M05 predicts that ScPbIO6 (P312) has an onset of the high-absorption region (α ≥ 10/μm) of 4.957 eV, a reflectivity at 589 nm of 10.18 %, a refractive index at 589 nm of 1.937, an extinction coefficient k at 589 nm of 0.000, a refractive index at 193 nm of 2.389 and an extinction coefficient k at 193 nm of 0.492.

r2SCAN+D3(BJ) gives trigonal La₂AsBr₂ (P3̄m1, No. 164) a volume per atom of 32 Å^3/atom.

MACE-MPA-0 (machine-learned potential) predicts that tetragonal AuZnAs (P4̄2m, No. 111) has a v_t (polycrystal) of 0.899 km s⁻¹ and a Θ_D (elastic) of 112.2 K.

PBE0 predicts that trigonal Mg₂SiS₄ (P3̄m1, No. 164) (+1% uniaxial strain along [11-20]) has a calculated bandgap of 4.1 eV.